According to HSE06+D3, CsTaN2 (space group I-42d) has an average volume per atom of 20.4 A^3/atom.
At the r2SCAN level, SrLuCuS3 (space group Cmcm) shows an energy of the next band above the CBM at the same k-point, relative to the CBM of 0.81 eV, a closest approach in energy of the top valence band to the next lower band around the VBM of 0.00 eV, a lowest hole effective mass in any crystal direction of 0.54 m_0, a largest principal effective mass of holes of 2.40 m_0, an absolute VBM offset between spin channels of 0.00 eV and a vertical energy spacing from the valence band edge to the next band below of 0.06 eV.